[r2SCAN+rVV10] Ag2TeSeS2 (Cc, no. 9), (11-1) facet, Ag0.5Se (out of AgSe) termination above Ag, from the bulk band edges: E_vac − E_VBM = 5.51 eV